DFT results

| compound | symmetry | functional | remark | top zone-centre optical mode [cm⁻¹] |
|---|---|---|---|---|
| CoCuSbP | P3m1 | SevenNet-0 (machine-learned potential) | without LO-TO splitting | 304 |